DFT results

Q: What does DFT-PBEsol give for TiNbAlC in P-3m1?
A: The formation energy is -0.68 eV per atom.

Task: estimate the DFT (LDA) result for magnesium aluminum selenide (MgAl2Se4) in P-42m, tetragonal.
Answer: formation energy -0.95 eV per atom

Task: estimate the GAM result for BaCaNi in P21/m.
Answer: formation energy 0.14 eV per atom

Q: What does optB86b-vdW give for BaSe2O6 in R3, rhombohedral (remark: doubtful: it includes the strain energy of another functional's geometry)?
A: The formation energy is -1.19 eV per atom.